| Compound | Symmetry | Theory | Cell volume per atom [Å3/atom] |
|---|---|---|---|
| Rb3ReF8 | P63mc | DFT-r2SCAN | 17.2 |
| Zr8C3P2N3 | P-3m1 | DFT-r2SCAN | 14.0 |
| CsAgPaTe4 | P21/m | r2SCAN+rVV10 | 33.9 |
| Y4Ir | I4/m | DFT-r2SCAN | 28.2 |
| SiSe | Imma | r2SCAN+rVV10 | 26.3 |
| C12H15NOS | P-1 | r2SCAN+rVV10 | 8.8 |
| CuAt2O6 | P21 | r2SCAN+U | 14.0 |
| Ca11Zn6Sb12 | C2/m | r2SCAN+rVV10 | 27.1 |